Simulation summary

PBEsol on rescaled r2SCAN geometries gives brittle cleavage along a (001) sheet of W solutes occupying Mo lattice sites in MoSi₂ (space group I4/mmm, No. 139) (C11b-type structure, W coverage 2.44 nm⁻² (1 per 4 in-plane primitive cells), neutral supercell, cut across a 1.33 Å interplanar gap, both faces Si-terminated) (remark: not checked against measurements) a change in the rigid work of separation per W atom (from the pure crystal's) of 0.10 eV, a peak traction (in rigid separation, estimated at r2SCAN's peak opening) of 36.1 GPa and a relative change in the peak traction (from the pure crystal's, estimated at r2SCAN's peak opening) of 0.7 %.
PW6B95-D3(BJ)//ωB97X-D3(BJ) gives the abstraction reaction RuCl₂(CO)₃ + SiCl₃ → RuCl(CO)₃ + SiCl₄ in the gas phase (remark: the same calculation in ωB97M-V missed its lab check on transition metals' reaction enthalpies) a reaction enthalpy at 298 K of -161.2 kJ/mol.
r²SCAN predicts that an O atom (bonded to 1 In, 1 Ga and 2 Zn; 2.81 Å from the defect) at interstitial H (charge -1; as H on metal; nearest metals In at 1.9 Å, Ga at 1.9 Å, Zn at 2.6 Å, Ga at 2.8 Å and Zn at 3.1 Å) in amorphous indium gallium zinc oxide with an atomic ratio of In:Ga:Zn = 1:4:1 (remark: such values missed their lab check; a learned potential made the glass; usually not the lowest form at this charge; includes a lasting rearrangement of the glass; the sign means little, as η is near 1) has a quadrupole coupling C_Q of ¹⁷O of 1.89 MHz and a field-gradient asymmetry η of 0.97.
PBE0-D3(BJ)//ωB97X-D3(BJ) gives the gas-phase dissociative ionization e⁻ + SiF3(iPr-amd) → SiF3 + iPr-amd⁺ (rearranged) + 2 e⁻ (iPr-amd: N,N'-diisopropylacetamidinato) (remark: not checked against measurements) a thermochemical threshold energy at 0 K of 10.22 eV.
r2SCAN on r2SCAN+rVV10 geometries gives a C atom (in C2HF3O2; bonded to 2 O and C, and to C of the surface) of reacted CF3COOH (turned into C3H4F3O2 (with CH3 from the slab, on Si)) on a-SiO₂ capped with 2.1 trimethylsiloxy and 2.1 OH groups per nm² (at a coverage of 0.69/nm²) (remark: one small patch, and a learned potential made the glass; the surface is metastable, as it has a lower form; other products may be lower) a Bader charge of C (ground state) of 1.17 e, a Bader charge of C (with the core hole, counting its charge) of 0.04 e and an adsorbate's gain of Bader electrons with the core hole (which overstates the charge transfer) of 0.61.
LAK on r2SCAN geometries predicts that an O atom (bonded to 1 In and 2 Ga; 3.81 Å from the defect) at an O vacancy with one H 2.3 Å away (charge -1; as H on metal; the missing O was bonded to 3 In; the metals nearest to the vacant site are In at 1.5 Å, In at 1.9 Å, In at 2.3 Å, In at 3.1 Å and In at 3.5 Å) in amorphous indium gallium zinc oxide with an atomic ratio of In:Ga:Zn = 10:1:1 (remark: such values missed their lab check; a learned potential made the glass; it may ionize in a larger cell; metals trap two of the electrons, and in HSE06 such forms are almost never as stable as charge +1) has a quadrupole coupling C_Q of ¹⁷O of 4.98 MHz.
r2SCAN+rVV10 predicts that a surface Hf atom (bonded to 5 O, and to Cl of the adsorbate; 0.7 Å below the adsorbate-free surface's top heavy atom) beside the adsorbed product of the step SiCl3* → SiCl2* + Cl* (earlier: Si2Cl6 dissociates at its bond to SiCl3; SiCl3 = trichlorosilyl) on bare monoclinic HfO2(-111) (coverage 0.76 per nm²) (remark: the product may have lower forms) has a shortest bond length Hf-O of 1.91 Å, a longest bond length Hf-O of 2.33 Å and a bond length Hf-Cl (to the adsorbate) of 2.93 Å.
HSE06-D3(BJ)//r2SCAN+rVV10 gives the reaction Sn(OCH3)4* → Sn vacancy + Sn(OCH3)4(g) at a top Sn atom (originally bonded to 6 F) on SnF₄(001) (surface area of 1.65 nm² per cell) (remark: not checked against measurements; a state may be metastable) a desorption energy of the etch product of 4.08 eV.